{"compound": "tantalum adatom on tungsten (110)", "method": "r2SCAN+rVV10", "distance to the nearest W atom (at the easiest hop's saddle) [Å]": 2.47, "height above the clean surface's outermost atom (at the easiest hop's saddle) [Å]": 1.96, "Bader charge (at the easiest hop's saddle) [e]": 0.33, "magnitude of its Hirshfeld spin moment (at the easiest hop's saddle) [μB]": 0.00}